Simulation summary

Formula & Space group & Theory & Absorption of a small sphere in water (400 to 700 nm) [μm²/μm³] & Absorption of a small sphere in water (700 to 1350 nm) [μm²/μm³] \\
\hline
Ca$_{3}$RhIn$_{2}$ & C2/c & r²SCAN & 23 & 6.9 \\
Ag$_{5}$PdSe$_{5}$ & C2/m & r²SCAN & 28 & 9.3 \\
Nb2InC MAX phase & P63/mmc & r²SCAN & 10 & 6.1 \\
LaZnIn$_{3}$ & I-4m2 & r²SCAN & 12 & 4.3 \\
Y2GaS & Cmcm & r²SCAN & 27 & 8.7 \\
WNiIr2 & Pmmm & r²SCAN & 8.1 & 3.3 \\
CaTa$_{6}$Sn$_{6}$ & P6/mmm & r²SCAN & 14 & 5.1 \\
SrLa$_{4}$Al$_{5}$ & P4/mmm & r²SCAN & 14 & 3.5 \\